Calculated properties

compound & case & theory & remark & result \\
\hline
180°-twisted (antiparallel) HfS$_2$ bilayer whose stacking slides from AbC AcB to AbC BaC & under a normal load of 4 GPa, stacking sequence read from the bottom, uppercase = anion & rev-vdW-DF2 & not checked against measurements; this method probably binds layers somewhat too strongly & activation energy for interlayer sliding 33.19 meV per unit cell; area-normalised energy barrier to interlayer sliding 2.929 meV Å⁻² \\
the reaction CH3CH(CH3)OH* → CH3CH(CH2)OH* + H* on Ru(0001) precovered with 1.3 PhEt per nm² & 1.59 nm² cell, PhEt: ethylbenzene & optB88-vdW//rev-vdW-DF2 & the same calculation in rev-vdW-DF2 missed its lab check on clean surfaces' barriers & forward activation barrier from the adsorbed reactant 0.85 eV \\
gaseous Al(OiPr)2 & name: diisopropoxoaluminium & binary-encounter-Bethe (BEB) theory on G0W0 levels//ωB97X-D3(BJ) & not checked against measurements & position of the maximum in the electron ionisation cross-section 74 eV \\
SiH$_4$* → SiH$_3$* + H* step on a CoSi(100) slab with Co/Si termination and 1.3 iPr-amd per nm² already adsorbed & 1.56 nm² cell, iPr-amd: N,N'-diisopropylacetamidinate & optB88-vdW//rev-vdW-DF2 & the same calculation in rev-vdW-DF2 missed its lab check on clean surfaces' barriers; it may split as it lands; the saddle has no imaginary mode on a rigid slab; the saddle is mainly another motion than the bond's breaking & forward activation barrier from the adsorbed reactant 0.08 eV \\
amorphous Ga2O3 & Ga atom (bonded to 5 O; 3.62 Å from the defect) at interstitial H (charge +1; as a hydroxyl; nearest metals Ga at 2.5 Å, Ga at 2.5 Å, Ga at 2.6 Å, Ga at 2.8 Å and Ga at 2.8 Å) & DFT-r2SCAN & not checked against measurements; a learned potential made the glass; without the cell's charged background, about 0.2 eV higher per unit of positive charge; with the core hole its sign may differ & initial-state Ga 1s core-level shift (CLS) from the mean Ga binding energy in the defect-free film 0.07 eV; initial-state gallium 1s core-electron binding energy minus that of the same atom without the defect 0.00 eV \\
SiO2 on the polar faces of GaN & Ga atom (bonded to 3 N at 2.01 to 2.04 Å and 1 Si at 2.48 Å; 1.8 Å from the defect's centre; 0.5 Å into the GaN from the interface at the Ga face (0001) of GaN) at an O vacancy (charge 0; 0.7 Å into the amorphous SiO2 from the interface at the Ga face (0001) of GaN) in a stack & r2SCAN ΔSCF on HSE06 geometries & atoms' shifts narrowly missed their lab check; one small model of the interface & Ga 2p CLS vs. the mean BE in the defect-free GaN interior -0.39 eV \\
amorphous In-Zn oxide (In:Zn = 1:3) & Zn atom (bonded to 4 O; 2.08 Å from the defect) at an O vacancy with one H 3.5 Å away (charge -1; as H on metal; the missing O was bonded to 1 In and 3 Zn; the metals nearest to the vacant site are Zn at 1.5 Å, Zn at 2.0 Å, Zn at 2.1 Å, In at 2.1 Å and In at 3.5 Å) & DFT-r2SCAN & not checked against measurements; a learned potential made the glass; it may ionize in a larger cell; metals trap two of the electrons, and in HSE06 such forms are almost never as stable as charge +1; without the cell's charged background, about 0.2 eV higher per unit of positive charge; with the core hole its sign may differ & initial-state Zn 1s core-level shift (CLS) from the mean Zn binding energy in the defect-free film 0.40 eV; initial-state zinc 1s core-electron binding energy minus that of the same atom without the defect 0.25 eV \\
H-transfer step from adsorbed PH$_3$ to the Cu(111) surface, PH$_3$* → PH$_2$* + H* & - & RPBE//rev-vdW-DF2 & - & forward activation barrier from the adsorbed reactant 0.75 eV; E$_{TS}$ − E(gas-phase reactant) 0.49 eV \\